Simulation summary

Compound & System & Functional & Remark & Result \\
\hline
an N vacancy with added F near the interface of Si3N4 on the polar faces of Al0.25Ga0.75N & 1.4 Å into the Al0.25Ga0.75N from interface 1, the metal face, (0001), of Al0.25Ga0.75N against Si3N4 & TASK & one site in one model; the same calculation in HSE06 missed its lab check & thermodynamic charge transition level ε(+2/0) referenced to the Al$_{0.25}$Ga$_{0.75}$N valence band maximum 2.53 eV \\
near-interfacial aluminum vacancy in the Al$_2$O$_3$/Al$_{0.25}$Ga$_{0.75}$N(0001) system & 6.0 Å into the Al0.25Ga0.75N from interface 1, the Ga face, (0001), of Al0.25Ga0.75N against Al2O3, at a site bonded to 4 N & HISS & one site in one model; the same calculation in HSE06 missed its lab check & thermodynamic charge transition level ε(0/-1) referenced to the Al$_{0.25}$Ga$_{0.75}$N valence band maximum 1.84 eV; thermodynamic charge transition level ε(-1/-2) referenced to the Al$_{0.25}$Ga$_{0.75}$N valence band maximum 2.51 eV; thermodynamic charge transition level ε(-2/-3) referenced to the Al$_{0.25}$Ga$_{0.75}$N valence band maximum 2.96 eV \\